DFT results

compound & case & method & remark & magnitude of the difference between its faces' vacuum levels [eV] \\
\hline
substrate-free Hf$_{0.5}$Zr$_{0.5}$O$_2$ film with a thickness of 6 cation layers, cut parallel to the (010) plane of the polar Pca21 crystal & polar along c, Hf and Zr ordered in alternate layers, after adsorption of 1 HCl on each face of the 27 Å² cell & LDA on r2SCAN+rVV10 geometries & not checked against measurements; sensitive to the arrangement of H & 0.00 \\
free-standing (001) slab of monoclinic (P21/c) HfO$_2$ with 6 cation layers & with 1 adsorbed NH$_3$ per face in a 26 Å² surface unit cell & LDA on r2SCAN+rVV10 geometries & not checked against measurements; sensitive to the arrangement of H & 0.15 \\
free-standing (001)-oriented anatase TiO$_2$ film (I41/amd, 6 cation layers thick) & 2 by 2 cell, each surface having taken up 3 HF for every 57 Å² & PBEsol on r2SCAN+rVV10 geometries & not checked against measurements; sensitive to the arrangement of H & 0.00 \\
antipolar Pbca ZrO$_2$ (010) slab in vacuum (6 cation layers) & top and bottom surfaces each with 2 H$_2$O added per 51 Å², Miller indices of the 10.1 × 5.3 × 5.1 Å cell & PBEsol on r2SCAN+rVV10 geometries & not checked against measurements; sensitive to the arrangement of H & 0.00 \\
(100)-oriented freestanding β-Ga$_2$O$_3$ (C2/m) film 6 cation layers thick & orientation referred to a 12.2 Å × 3.0 Å × 5.8 Å cell, 2×1 periodic cell, after adsorption of 2 HF per 35 Å² on each face & r2SCAN on r2SCAN+rVV10 geometries & not checked against measurements; sensitive to the arrangement of H & 0.01 \\
unsupported (0001) slab of corundum-type α-Al$_2$O$_3$ (space group R$\bar{3}$c) containing 8 cation layers & top and bottom surfaces each with 2 HF added per 20 Å², Miller indices of the 4.8 × 4.8 × 13.0 Å cell & LDA on r2SCAN+rVV10 geometries & not checked against measurements; sensitive to the arrangement of H & 1.51 \\